Calculated properties

Formula & Case & Theory & Remark & Adsorbate net charge from Bader analysis [e] & Change in vacuum level on adsorption [eV] \\
\hline
PH3 adsorbed on dried amorphous SiO2, with strained, exposed Si and 1.4 free OH per nm² & coverage 0.69 per nm², intact & r2SCAN+rVV10 & one small patch, and a learned potential made the glass; the surface is metastable, as it has a lower form & 0.10 & -0.88 \\